Computed values

Q: What does HSE06 give for the Hᵢ-Ge_Al associate in alpha-Al₂O₃ (charge -1, spin 1/2, about C3 symmetry, nucleus: Al with 6 O at 1.90 to 1.93 Å, 2.99 Å from the atom with the most spin) (remark: the isotropic part lacks core polarization)?
A: The isotropic ²⁷Al hyperfine coupling a is -3.88 MHz and the axial ²⁷Al hyperfine coupling b (A∥ = a + 2b) is 0.73 MHz.